First-principles data

| Crystal | Case | Theory | Remark | ¹⁷O quadrupole coupling constant (C_Q) [MHz] |
|---|---|---|---|---|
| non-crystalline InGaZnO4 formed by cooling at 270 kelvin per picosecond | O atom (bonded to 2 In and 1 Ga; 3.63 Å from the defect) at an O vacancy holding one H (charge +1; as H on metal; the missing O was bonded to 2 In and 2 Ga; nearest metals Ga at 1.8 Å, In at 2.1 Å, Ga at 2.3 Å, In at 2.5 Å and In at 3.6 Å) | HSE06 on r2SCAN geometries | such values missed their lab check; a learned potential made the glass | 5.31 |